Simulation summary

r²SCAN+rVV10 predicts that the (110) surface of PdTl2 (Fm-3m) has a surface energy σ of 0.77 J/m².